Calculated properties

| formula | space group | functional | shear modulus [GPa] | Young's modulus [GPa] | Poisson ratio | density [g/cm³] | hydrostatic bulk modulus [GPa] | universal anisotropy index | measured |
|---|---|---|---|---|---|---|---|---|---|
| Pt2MgLaP2 | P-3m1 | r²SCAN | 30.0 | 82.6 | 0.38 | 9.03 | 104 | 4.3 | - |
| Mg4CuO5 | C2/m | r²SCAN | 112 | 271 | 0.22 | 4.26 | 154 | 0.45 | - |
| Ni2FeTi3(PO4)6 | R3 | r2SCAN+U | 58.1 | 153 | 0.32 | 3.41 | 138 | 0.10 | - |
| AlSi2Te6 | C2/c | r2SCAN+rVV10 | 9.1 | 23.0 | 0.27 | 4.77 | 14.8 | 3.0 | - |
| Sr3ScSn2O9 | P-3m1 | r²SCAN | 83.5 | 212 | 0.27 | 5.63 | 153 | 0.26 | - |
| NiLaGe | I41md | r²SCAN | 33.7 | 90.3 | 0.34 | 7.08 | 93.5 | 0.09 | - |
| Sn2AuPd | P-3m1 | r²SCAN | 29.4 | 80.5 | 0.37 | 10.5 | 103 | 1.6 | - |
| sodium manganese trifluoride (NaMnF3) | Pnma | r2SCAN+U | 28.7 | 75.3 | 0.31 | 3.55 | 66.1 | 0.21 | density = 3.508 g/cm³ (X-ray density) |
| Cu4CaP2 | P42/mnm | r²SCAN | 61.6 | 157 | 0.27 | 5.96 | 115 | 0.04 | - |
| AuTa14S2 | R-3 | r²SCAN | 96.9 | 253 | 0.30 | 15.8 | 214 | 0.11 | - |
| AgHfB | Cmcm | r²SCAN | 108 | 267 | 0.24 | 11.7 | 167 | 0.59 | - |
| Zr3La5N8 | R-3m | r²SCAN | 100 | 252 | 0.26 | 7.21 | 171 | 0.03 | - |
| NaBi | P4/mmm | r2SCAN+rVV10 | 15.7 | 40.9 | 0.30 | 6.95 | 33.7 | 0.84 | density = 6.65 g/cm³ (X-ray) |
| KAuS2O8 | C2/c | r²SCAN | 14.4 | 36.3 | 0.26 | 4.22 | 21.9 | 4.9 | - |
| Sc2MgPt | P4/mmm | r²SCAN | 39.5 | 101 | 0.28 | 6.36 | 71.2 | 1.0 | - |
| Pd6TiSb | P4/mmm | r²SCAN | 65.2 | 174 | 0.34 | 10.8 | 177 | 0.47 | - |